Simulation summary

* Th3P4-type U3As4 (I-43d, #220): r2SCAN electronic density of states at the Fermi level N(E_F) 0.45 per eV per atom
* AlRhY (P-62m, #189): r2SCAN electronic density of states at the Fermi level N(E_F) 0.64 per eV per atom
* InAu2La6 (Immm, #71): r2SCAN electronic density of states at the Fermi level N(E_F) 1.24 per eV per atom
* NiCo2Nb (R-3m, #166): r2SCAN electronic density of states at the Fermi level N(E_F) 0.48 per eV per atom
* ordered Ta0.5Nb0.5Al (P4/mmm, #123): r2SCAN electronic density of states at the Fermi level N(E_F) 0.41 per eV per atom
* Tb2Co2I (P63/mmc): r2SCAN electronic density of states at the Fermi level N(E_F) 0.44 per eV per atom
* AlPtFeTi (F-43m, #216): r2SCAN electronic density of states at the Fermi level N(E_F) 0.31 per eV per atom
* lanthanum nickel borocarbide (LaNi2B2C) (I4/mmm, #139): r2SCAN electronic density of states at the Fermi level N(E_F) 0.36 per eV per atom
* Y4Zn3Sn (R-3m): r2SCAN electronic density of states at the Fermi level N(E_F) 0.63 per eV per atom
* La2CoAgN (P4/mmm): r2SCAN electronic density of states at the Fermi level N(E_F) 0.60 per eV per atom
* CsAg2MnCl6 (P-1): r2SCAN+U+rVV10 electronic density of states at the Fermi level N(E_F) 0.39 per eV per atom
* MgY4S5 (I4/m, #87): r2SCAN electronic density of states at the Fermi level N(E_F) 0.34 per eV per atom
* Zn2CuSc3 (P4/mmm, #123): r2SCAN electronic density of states at the Fermi level N(E_F) 0.67 per eV per atom
* NiAu5Zn4 (P4/mmm): r2SCAN electronic density of states at the Fermi level N(E_F) 0.32 per eV per atom
* manganese aluminum (MnAl) (P4/nmm, #129): r2SCAN electronic density of states at the Fermi level N(E_F) 0.40 per eV per atom
* PtBa2 (R-3m, #166): r2SCAN+rVV10 electronic density of states at the Fermi level N(E_F) 0.44 per eV per atom
* CuIr4Sc5 (P4/mmm, #123): r2SCAN electronic density of states at the Fermi level N(E_F) 0.30 per eV per atom
* La2Ir4CuGe3 (P-4m2): r2SCAN electronic density of states at the Fermi level N(E_F) 0.50 per eV per atom
* In2Pt9Ni (P4/mmm, #123): r2SCAN electronic density of states at the Fermi level N(E_F) 0.82 per eV per atom
* AlMnCo2 (P4/mmm, #123): r2SCAN electronic density of states at the Fermi level N(E_F) 0.43 per eV per atom
* IrNi6Ca3B2 (R-3m, #166): r2SCAN electronic density of states at the Fermi level N(E_F) 0.54 per eV per atom
* Pt4Sr3Sb4 (Immm, #71): r2SCAN+rVV10 electronic density of states at the Fermi level N(E_F) 0.28 per eV per atom
* Mo4W4Nb3 (C2/m, #12): r2SCAN electronic density of states at the Fermi level N(E_F) 0.44 per eV per atom
* Ni4BaAs2 (R-3m, #166): r2SCAN electronic density of states at the Fermi level N(E_F) 0.55 per eV per atom